Calculated properties

Q: What does DFT-LDA give for Pd5Li2Sb (I4/mmm)?
A: The calculated band gap is 0.00 eV.

Q: What does r2SCAN meta-GGA give for Tl2HfCl4Br2 (C2/m)?
A: The calculated band gap is 3.88 eV.

Q: What does LMBJ give for Sr3WS6 (C2/m)?
A: The calculated band gap is 1.01 eV.

Q: What does evGW0@r2SCAN give for HgSb2SeSCl2 (Cm) (+1% biaxial strain in the (100) plane)?
A: The calculated band gap is 2.32 eV.

Task: estimate the HSE06 hybrid DFT result for ZnTi4In5 (P4/mmm).
Answer: calculated band gap 0.00 eV

Task: estimate the r2SCAN+SOC result for NiAs-type TiSb (P63/mmc).
Answer: calculated band gap 0.00 eV

Q: What does HSE06 hybrid DFT give for an atomically thin sheet of NbSe2Cl2 (+2% uniaxial strain in its plane, at right angles to a shortest lattice vector, other dimensions held)?
A: The calculated band gap is 2.11 eV.

Task: estimate the HSE06 hybrid DFT result for BaLuAgS3 (Cmcm) (-1% biaxial strain in the (001) plane).
Answer: calculated band gap 2.52 eV